DFT results

Calculations on Rb2Ni(SO4)2·6H2O (space group P21/c) with r²SCAN (remark: the magnetic order is undecided) yield a largest site-resolved magnetic moment of 1.70 μ_B, a net magnetization of 0.07 T and a FM stabilisation energy against the most favourable competing order of 0.0 meV per magnetic atom.
With r²SCAN, we obtain for MnN2 (space group P-4m2, no. 115) a ρ of 3.65 g/cc, an energy relative to competing phases of 961 meV atom⁻¹, a cohesive energy of 3.70 eV per atom and a N(E_F) of 0.29 per eV per atom.